First-principles data

Mn at the Σ3(112)[1-10] symmetric tilt GB in fcc Rh, substituting for Rh, 1.41 solute atoms per nm² | GGA-PBEsol (remark: the solute's site lies off the boundary plane) | magnetic moment of the Mn solute 2.94 μB
manganese at the Σ7 twist grain boundary on the (0001) plane of hcp ruthenium, substituting for Ru, 2.26 solute atoms per nm² | GGA-PBEsol | magnetic moment of the Mn solute 2.58 μB